Simulation summary

* low quartz (silicon(IV) oxide), Au(i) diffusion, path: the lowest for long-range travel along one line, charge +1: HSE06 (remark: a rival form or path lies close; not checked against measurements) lowest eigenvalue of the saddle-point elastic dipole tensor relative to the orientation-averaged ground state (positive for lattice expansion) -2.4 eV, intermediate principal component of the activation elastic dipole, saddle point minus orientation-averaged ground state (positive if it expands the crystal) 0.8 eV, max. principal value of the migration dipole tensor, transition state minus orientational average of the ground state (> 0 for expansion) 4.5 eV
* F_O in low-density a-InGaZnO4 (4.75 g/cm³), fluorine incorporated as fluoride, binding gallium at 1.90 Å and two zinc atoms at 2.10 and 2.21 Å, defect charge +1: r2SCAN (remark: a learned potential made the glass) highest local vibrational mode frequency of the defect (harmonic, frozen host) 426 cm-1, Bader charge on that F atom -0.79 e
* unsupported 4-cation-layer HfO2 (112) slab cleaved from the tetragonal P42/nmc phase, hkl relative to a 3.6 Å × 3.6 Å × 5.2 Å cell, unpassivated: LDA on r2SCAN+rVV10 geometries (remark: not checked against measurements; the film left that phase as it relaxed, and what it became depends on the search) surface excess energy per unit area relative to the parent crystal, averaged over both sides 1.591 J m-2, excess energy over the monoclinic bulk crystal (space group P21/c) 1017.3 meV per cation, absolute electrostatic potential energy difference between the vacuum regions on either side of the slab 0.00 eV
* the reaction Mo((CH3)3CN)* → Mo* + (CH3)3CN* on Mo(110): harmonic transition-state theory on r2SCAN+rVV10//rev-vdW-DF2 (remark: the same calculation in rev-vdW-DF2 missed its lab check on barriers; a bond is so stretched that an adsorbate may be little more than its pieces; a ligand is bound by another atom than usual; the saddle has no imaginary mode on a rigid slab; the barrier may be far too high, as the path may not begin at the reactant's lowest pose) base-10 logarithm of the forward reaction rate constant in s⁻¹ at 200 °C 6.8, base-10 logarithm of the forward reaction rate constant in s⁻¹ at 300 °C 7.8, base-10 logarithm of the forward reaction rate constant in s⁻¹ at 400 °C 8.5
* elemental ruthenium (Ru) (No. 194), palladium on a ruthenium site at a coherent twin boundary (CTB) on (10-12): r2SCAN (remark: not checked against measurements) E_seg at the tighter in-plane site of the fault, negative for binding 0.080 eV, segregation energy at the lowest-energy site near the fault (negative = bound) -0.287 eV
* Si(100)-(2×1), with one Cl on each dimer atom, etch step (*Ge)SiCl3 + *Ge-Cl → *Ge-*Ge + SiCl4(g) (SiCl4 leaving, with a neighbour's Cl; once the site has reacted with 2 Cl2; Ge in place of three of the site's Si neighbours), 1.18 nm² cell: transition-state theory on rev-vdW-DF2//r2SCAN+rVV10 (remark: r2SCAN+rVV10 missed its lab check on barriers; includes the strain of a crowded layer) log10 of the rate constant of the barrier-crossing step at 25 °C, with k in s⁻¹ 7.9, log10 of the rate constant of the barrier-crossing step at 250 °C, with k in s⁻¹ 10.1, log10 of the rate constant of the barrier-crossing step at 600 °C, with k in s⁻¹ 11.3
* gallium dangling bond back-bonded to three nitrogen atoms near the interface of Al2O3 with the (0001) surface of Al0.25Ga0.75N, 0.9 Å into the Al0.25Ga0.75N from interface 1, the Ga face, (0001), of Al0.25Ga0.75N against Al2O3, total charge 0, reaction: Ga• + H2O → Ga-OH + H: LC-ωPBE (remark: one path at one site in one model; the released atom ends up bonded, not free; not checked against measurements) saddle-point energy relative to the neutral dangling bond and H2O at infinite separation 1.55 eV, energy change from the isolated neutral dangling bond and gaseous H2O to the final state 0.99 eV